Computed values

gas-phase CH2I fragmenting into CH2 and atomic iodine was studied in PBE0-D3(BJ)//ωB97X-D3(BJ) (remark: not checked against measurements), where its dissociation energy at 0 K equals 2.86 eV.
the gas-phase reaction Ca(allyl) → Ca + allyl was studied in B2GP-PLYP-D3(BJ)//ωB97X-D3(BJ) (remark: not checked against measurements), where its dissociation energy at 0 K equals 1.47 eV.
Within CCSD(T)//ωB97X-D3(BJ), the gas-phase dissociation AlHMe → AlH + CH3 (remark: not checked against measurements) is found to have a dissociation energy at 0 K of 1.91 eV.
the gas-phase dissociation RhCp(CO) → Rh(CO) + Cp was studied in PBE0-D3(BJ)//ωB97X-D3(BJ) (remark: not checked against measurements; a ground state's spin is unsure), where its dissociation energy at 0 K equals 2.91 eV.
Within PBE0-D3(BJ)//ωB97X-D3(BJ), the gas-phase dissociation Ru(C2H4)(CO)4 → Ru(C2H4)(CO)3 + CO (remark: not checked against measurements) is found to have a dissociation energy at 0 K of 1.49 eV.
Within B2GP-PLYP-D3(BJ)//ωB97X-D3(BJ), gas-phase InCl2Br fragmenting into InCl2 and atomic bromine (remark: not checked against measurements) is found to have a dissociation energy at 0 K of 3.15 eV.
the gas-phase dissociation MoOCl(OiPr) → MoO(OiPr) + Cl was studied in ωB97M-V//ωB97X-D3(BJ) (remark: not checked against measurements), where its dissociation energy at 0 K equals 4.37 eV.
the gas-phase dissociation MoO2(NMe2)2 → MoO2(NMe2) + NMe2 was studied in r2SCAN-D4//ωB97X-D3(BJ) (remark: not checked against measurements), where its dissociation energy at 0 K equals 3.27 eV.
the dissociation of gaseous Sn(OH)3 into Sn(OH)2 and OH was studied in PBE0-D3(BJ)//ωB97X-D3(BJ) (remark: not checked against measurements), where its dissociation energy at 0 K equals 1.77 eV.
Within PBE0-D3(BJ)//ωB97X-D3(BJ), gas-phase ReBr4 fragmenting into ReBr3 and atomic bromine (remark: not checked against measurements) is found to have a dissociation energy at 0 K of 2.76 eV.
Within B2GP-PLYP-D3(BJ)//ωB97X-D3(BJ), the gas-phase dissociation Ga(CH2Ph)Cl2 → Ga(CH2Ph)Cl + Cl (remark: not checked against measurements) is found to have a dissociation energy at 0 K of 4.27 eV.
the gas-phase dissociation 4-FC6H4NH2 → C6H5FN (SMILES [NH]c1ccc(F)cc1) + H (parent molecule: 4-fluoroaniline) was studied in PBE0-D3(BJ)//ωB97X-D3(BJ) (remark: not checked against measurements), where its dissociation energy at 0 K equals 3.72 eV.
gas-phase ZrBr2 fragmenting into ZrBr and atomic bromine was studied in PBE0-D3(BJ)//ωB97X-D3(BJ) (remark: not checked against measurements; a ground state's spin is unsure), where its dissociation energy at 0 K equals 4.62 eV.
the gas-phase dissociation Zr(iPr)Cl3 → Zr(iPr)Cl2 + Cl was studied in B2GP-PLYP-D3(BJ)//ωB97X-D3(BJ) (remark: not checked against measurements), where its dissociation energy at 0 K equals 5.13 eV.
Within r2SCAN-D4//ωB97X-D3(BJ), the gas-phase dissociation Ti(NMe2) → Ti + NMe2 (remark: not checked against measurements; a ground state's spin is unsure) is found to have a dissociation energy at 0 K of 3.47 eV.
the gas-phase dissociation Al(SiCl3)Cl2 → Al(SiCl3)Cl + Cl was studied in ωB97M-V//ωB97X-D3(BJ) (remark: not checked against measurements), where its dissociation energy at 0 K equals 4.97 eV.
the gas-phase dissociation SiH2(OEt) → SiH2 + OEt was studied in ωB97M-V//ωB97X-D3(BJ) (remark: not checked against measurements; a structure keeps a stray imaginary mode), where its dissociation energy at 0 K equals 3.54 eV.
Within ωB97M-V//ωB97X-D3(BJ), the gas-phase dissociation InH3(C2H4) → InH3 + C2H4 (remark: not checked against measurements) is found to have a dissociation energy at 0 K of 0.33 eV.
Within B2GP-PLYP-D3(BJ)//ωB97X-D3(BJ), the gas-phase dissociation 1,4-C6H4F2 → C6H3F2 (SMILES Fc1[c]cc(F)cc1) + H (parent molecule: 1,4-difluorobenzene) (remark: not checked against measurements) is found to have a dissociation energy at 0 K of 4.91 eV.
Within B2GP-PLYP-D3(BJ)//ωB97X-D3(BJ), the dissociation of gaseous Ge(SiH3)4 into Ge(SiH3)3 and SiH3 (remark: not checked against measurements) is found to have a dissociation energy at 0 K of 3.00 eV.
Within ωB97M-V//ωB97X-D3(BJ), the gas-phase dissociation Sn(OMe) → Sn + OCH3 (remark: not checked against measurements; an atom's spin-orbit lowering may be too small) is found to have a dissociation energy at 0 K of 3.08 eV.
the gas-phase dissociation Ag(MeCp) → Ag + MeCp was studied in ωB97M-V//ωB97X-D3(BJ) (remark: not checked against measurements), where its dissociation energy at 0 K equals 1.43 eV.
the dissociation of gaseous TiCl2(OH) into TiCl2 and OH was studied in r2SCAN-D4//ωB97X-D3(BJ) (remark: not checked against measurements), where its dissociation energy at 0 K equals 5.04 eV.
the dissociation of gaseous As(SH)3 into As(SH)2 and SH was studied in CCSD(T)//ωB97X-D3(BJ) (remark: not checked against measurements), where its dissociation energy at 0 K equals 2.43 eV.
Within B2GP-PLYP-D3(BJ)//ωB97X-D3(BJ), the dissociation of gaseous Mo(CO)2(PF3) into Mo(CO)2 and PF3 (remark: not checked against measurements; a ground state's spin is unsure) is found to have a dissociation energy at 0 K of 2.69 eV.
Within r2SCAN-D4//ωB97X-D3(BJ), the gas-phase dissociation AlCl2(dmp) → AlCl(dmp) + Cl (dmp: 3-dimethylaminopropyl) (remark: not checked against measurements) is found to have a dissociation energy at 0 K of 5.32 eV.
Within ωB97M-V//ωB97X-D3(BJ), the gas-phase dissociation InMe(SiH3) → In(SiH3) + CH3 (remark: not checked against measurements) is found to have a dissociation energy at 0 K of 1.28 eV.
the gas-phase dissociation BMe(NH2)2 → BMe(NH2) + NH2 was studied in B2GP-PLYP-D3(BJ)//ωB97X-D3(BJ) (remark: not checked against measurements), where its dissociation energy at 0 K equals 5.39 eV.
the gas-phase dissociation SnEtCl2 → SnCl2 + C2H5 was studied in ωB97M-V//ωB97X-D3(BJ) (remark: not checked against measurements), where its dissociation energy at 0 K equals 0.87 eV.
the gas-phase dissociation InCl3(OMe2) → InCl2(OMe2) + Cl was studied in ωB97M-V//ωB97X-D3(BJ) (remark: not checked against measurements), where its dissociation energy at 0 K equals 3.99 eV.
gas-phase OsI2 fragmenting into OsI and atomic iodine was studied in PBE0-D3(BJ)//ωB97X-D3(BJ) (remark: not checked against measurements; includes a large, rough spin-orbit shift), where its dissociation energy at 0 K equals 3.06 eV.
Within r2SCAN-D4//ωB97X-D3(BJ), gas-phase TeF3 fragmenting into TeF2 and atomic fluorine (remark: not checked against measurements) is found to have a dissociation energy at 0 K of 3.52 eV.